Simulation summary

- single antimony adatom at an A-type step, with its square microfacet, on Ir(111): r²SCAN+rVV10 nearest-neighbor Ir distance at the step foot 2.73 Å, QTAIM charge at the foot of the step 0.57 e, magnitude of the Hirshfeld spin moment at the step's foot 0.00 μB